Calculated properties

Task: estimate the PBE result for AsK (#19).
Answer: density 2.90 g/cm³, energy above competing phases -23 meV/atom and cohesive energy 2.38 eV/atom

Q: What does r²SCAN give for Fe3CoIr2Si2 (P-4m2)?
A: The largest atomic moment is 3.14 μB, the magnetisation is 1.30 T, the size of the spin polarisation at Fermi level is 77 % and the lead of parallel spins over the best other order is 89 meV per magnetic atom.

Q: What does HSE06 give for O5Sr2ZnZr (#46)?
A: The calculated least direct gap is 4.53 eV.

Task: estimate the r2SCAN+U+rVV10 result for F5MnRb2 (#36).
Answer: density 3.62 g/cm³ and energy above competing phases 25 meV/atom